DFT results

Within rev-vdW-DF2, the band of the Ge-N stretch of N bonded to two C and Ge (mixed with the motion of the slab's own bonds; the lower in wavenumber of 2 such; one mode per cell) at the reacting site after the step Ge-H* + Hf(NEtMe)4 → Ge-NEtMe* + HfH(NEtMe)3 on H-terminated Ge(100)-(2×1) (one H per dimer atom) (cell area 1.3 nm²) (remark: not checked against measurements; the product may have lower forms) is found to have an IR intensity per cell from the dynamic dipole normal to the surface of 2.4 km/mol.
a regular Si-Si bond plus S near the SiO$_2$-on-Si(001) interface (0.2 Å from interface 2 on the amorphous SiO$_2$ side) was studied in r²SCAN (remark: one site in one model; includes a wider rearrangement of the stack; not checked against measurements), where its binding energy of S relative to a free S atom (positive if bound), charge state 0 before and after binding equals 2.56 eV, its energy required to remove S as a free atom with E$_F$ at the top of the Si valence band equals 2.56 eV, its dissociation energy to release a free S atom with the Fermi level at midgap of Si (positive if bound) equals 2.56 eV and its binding energy relative to an isolated S atom with the Fermi level at the Si conduction band minimum (positive = bound) equals 2.56 eV.
Within r²SCAN+rVV10//rev-vdW-DF2, the sublimation 1/2 Al2(C7H16NO)2(tBu)4(s) → AlC15H34NO(g) (C7H16NO has SMILES CC(C)(C)NCCC[O-]) (hypothetical molecular crystal built by substitution in the Ga analogue's structure, C2/c, 4 f.u. in the primitive cell, crystallographic disorder replaced by an ordered arrangement) (remark: the same calculation in rev-vdW-DF2 missed its lab check on differences between like compounds) is found to have a ΔE$_{sub}$ (static, no vibrations) of 132.3 kJ mol⁻¹ and a latent heat of sublimation at 298 K, estimated by subtracting 2RT from the static energy of 127.3 kJ mol⁻¹.
A Ga atom (bonded to 4 O at 1.82 to 2.00 Å) in amorphous InGaZnO_x (In/Ga/Zn molar ratio 1/3/2) (non-defective cell, melt-quench realization 6) was studied in r²SCAN (remark: such values missed their lab check; a learned potential made the glass), where its NQCC C_Q for Ga-71 equals 26.2 MHz and its electric-field-gradient (EFG) asymmetry η equals 0.46.
Within optB86b-vdW on r²SCAN geometries, V in solid solution in NbC in No. 225 (chemical potentials bounded by the elemental phases or spontaneous vacancy formation, competing compounds not considered) (remark: not checked against measurements; this route is in doubt) is found to have an equilibrium E$_a$ for interstitial diffusion from the ground-state site, Nb-rich of 7.86 eV and an equilibrium E$_a$ for interstitial diffusion from the ground-state site, C-rich of 7.99 eV.
An O atom (neighbours Ga at 2.03 Å (which has 6 O), In at 2.06 Å (6 O), In at 2.14 Å (6 O), In at 2.65 Å (6 O)) in amorphous In-Ga oxide (In:Ga = 2:1) (defect-free, quenched sample 3, 1 eV broadening, energy scale calibrated to ZnO's measured peak) was studied in r²SCAN with half a core hole (remark: not checked against measurements; a learned potential made the glass), where its X-ray absorption cross-section σ at O K-edge peak 1 of 3 equals 0.83 Mb, its peak absorption cross section at the oxygen K edge (2nd peak out of 3) equals 0.83 Mb and its peak absorption cross section σ$_{peak}$ at the oxygen K edge (3rd peak out of 3) equals 1.07 Mb.
Within LC-ωPBE-D3(BJ)/SMD//B3LYP-D4 with no outer waters, the aqueous conversion of [Fe(C7H5O2)(H2O)5]²⁺ (octahedral, sextet, ligand bound by 1 carboxyl O) to [Fe(C7H5O2)(H2O)4]²⁺ (octahedral, sextet, ligand bound by 2 carboxyl O) (balanced by liquid water; ligand, in any protonation state: benzoate) (remark: not checked against measurements) is found to have a standard free energy change ΔG° at 25 °C of 8.6 kJ mol⁻¹.
interstitial H near the interface of SiO2 on Si0.5Ge0.5(001) strained to Si (0.9 Å into the amorphous SiO2 from interface 2, bonded to 1 O at charge +1, bonded to 1 Si at charge -1) was studied in HISS (remark: one site in one model; shallow levels aren't counted; its rebonding leaves an atom further out short of a bond), where its preferred charge state in the p-type limit (Fermi level at the Si$_{0.5}$Ge$_{0.5}$ VBM) equals 1 e and its stable charge state at the CBM of Si$_{0.5}$Ge$_{0.5}$ equals -1 e.
Within RPBE ΔSCF on r²SCAN+rVV10 geometries, a Ru atom (bonded to 6 C, and to 4 Rh of the surface) of intact adsorbed RuCp2 on bare (111)-oriented rhodium surface (adsorbed at a surface density of 1.01 × 10¹⁴ per cm²) (remark: its lab check passed, but had no case like this; partly dissociated, with a bond stretched by over 18%; its calibration, in a metal, may not carry over; at best metastable, as a reacted form is lower; less sure for a transition metal in a compound) is found to have an E$_B$(Ru 3d5/2) (E$_F$ = 0, calibrated to one experimental line) of 279.75 eV.
the gas-phase transition structure for abstraction by O from Ga(C$_2$H$_5$)$_3$, forming Ga(C$_2$H$_4$)(C$_2$H$_5$)$_2$ and OH (via the spin-triplet route) was studied in ωB97X-D3(BJ), where its breaking C–H bond length equals 1.26 Å, its Mayer bond index of the breaking C···H bond equals 0.65, its O-H distance (forming bond) equals 1.31 Å and its BO_Mayer(O–H) of the forming bond equals 0.35.
the reaction Al(CH3)3* + RuF5* → Al(CH3)3F* + RuF4* on Ru(0001) was studied in harmonic transition-state theory on rev-vdW-DF2 (remark: this method missed its lab check on barriers; a lower path, on which other bonds change too, may exist; the barrier may be far too high, as the top wasn't joined to the reactant; no saddle, as the path falls straight to the products; further bonds break past the saddle), where its log10 of the forward rate constant in s⁻¹ at 200 °C, per site at unit coverages equals 7.8, its log10 of the forward rate constant in s⁻¹ at 300 °C, per site at unit coverages equals 8.7 and its log10 of the forward rate constant in s⁻¹ at 400 °C, per site at unit coverages equals 9.3.
the gas-phase reaction Ga(Me-amd)3 + H2O → Ga(OH)(Me-amd)2 + HMe-amd (Me-amd: N,N'-dimethylacetamidinato) was studied in transition-state theory on PBE0-D3(BJ) (remark: not checked against measurements; the saddle lies below the separated products; the reactants first form a complex; the barrier from the reactants' complex may be much higher), where its common logarithm of the pseudo-unimolecular rate constant in s⁻¹ at 200 °C with the co-reactant at 100 Pa equals 6.4, its common logarithm of the pseudo-unimolecular rate constant in s⁻¹ at 300 °C with the co-reactant at 100 Pa equals 5.4 and its common logarithm of the pseudo-unimolecular rate constant in s⁻¹ at 400 °C with the co-reactant at 100 Pa equals 4.8.